Computed values

When rhombohedral PbZnTe₂ [R3̄m, #166] is calculated with r2SCAN, the formation energy is -0.33 eV/atom.